According to PBEsol, a 2D sheet of bismuth tellurium iodide (BiTeI) has a length of lattice vector a of 4.326 angstrom, an average distance from each atom to its closest neighbor of 3.095 angstrom and a thickness d from the bottommost to the topmost atom of 3.762 angstrom.
At the PBEsol level, K4PtPd (No. 166) shows an elastic stiffness constant C33 of 21.79 GPa, an elastic stiffness constant C44 of 8.14 GPa, a Poisson's ratio (Voigt–Reuss–Hill average) of 0.294, an isotropic aggregate V_P of 2.595 km/s, a polycrystalline shear wave velocity of 1.403 km/s and an elastic Debye temperature θ_D of 141.1 K.
According to PBE, NaLiNb2O6 (R3) (+2% biaxial strain in the (0001) plane, other dimensions held) has an electron effective mass m* of 1.11 m_e.
At the PBE level, Ti3C2F (No. 115) (+2.25% shear deformation between [100] and [001]) shows a DOS near E_F (about ±0.2 eV) of 0.824 states/eV per atom, a total energy per atom referenced to zero strain of 0.735 meV atom⁻¹ and a tangential stress of 0.870 GPa.
At the r2SCAN level, Ba5V3Mn2O15 (No. 164) shows a maximum site-projected spin moment of 3.990 Bohr magnetons.
At the PBE level, HfW3Si3Ge (No. 6) (in the HfTi3Si3Ge lattice) shows an average distance from each atom to its closest neighbor of 2.508 angstrom and an average W-site bond length (7 nearest neighbors) of 2.662 angstrom.
According to HSE06@PBE, Al2InGa3N6 (No. 157) has a calculated E_gap of 3.35 eV.
According to PBE, tantalum disilicide (TaSi2) (No. 139) has a DOS near E_F (about ±0.2 eV) of 0.276 states/eV per atom and an average Fermi velocity of 7.753 10⁵ m/s.
According to SevenNet-0 (machine-learned potential), Ga2AlP3 (No. 9) has a ΔE relative to the Imm2 configuration of -0.027 meV atom⁻¹.
According to PBE, Co8Au2Zn3 (No. 217) has a total magnetic moment per atom of 0.97 μ_B/atom.
At the PBEsol level, RbPbI2Br (No. 123) shows a mean atomic volume of 45.8 Å3/atom.
According to PBE, epsilon-iron monosilicide (No. 198) (biaxial ε_∥ = -0.5%, (111) plane) has a total energy per atom referenced to zero strain of 0.862 meV atom⁻¹ and a mean biaxial stress (tension positive) of -2.467 GPa.
According to LDA, rhombohedral germanium(II) telluride (biaxial ε_∥ = +0.75%, (0001) plane) has a total energy per atom referenced to zero strain of 0.854 meV atom⁻¹ and a mean biaxial stress (tension positive) of 0.810 GPa.
According to PW91, elemental gallium-I (-0.8% [010] uniaxial strain) has a DOS near E_F (about ±0.2 eV) of 0.211 states/eV per atom.
According to PBEsol, CdZn2Se3 (No. 156) (33% unlike-species pairs, P3m1 ordering) (remark: doubtful: it includes the strain energy of another functional's geometry) has a formation energy per atom of -0.55 eV/atom.
According to r2SCAN, Ge3Si3N8 (No. 9) (biaxial ε_∥ = +0.75%, (001) plane) has an electron effective mass m* of 0.36 m_e.